HSE06 (relaxed in HSE06) + transition-state theory with r²SCAN prefactors predicts that a-InGaZnO4 containing one V_O (sample #8, 168 atoms) (remark: a learned potential made the glass; not checked against measurements; corrected for the glass's own relaxation; a lower path may be missing) has a log10 of the defect's diffusivity in cm²/s (charge +2, at 100 °C) of -20.0, a log10 of the defect's diffusivity in cm²/s (charge +2, at 200 °C) of -16.0, a log10 of the defect's diffusivity in cm²/s (charge +2, at 300 °C) of -13.5 and a log10 of the defect's diffusivity in cm²/s (charge +2, at 400 °C) of -11.7.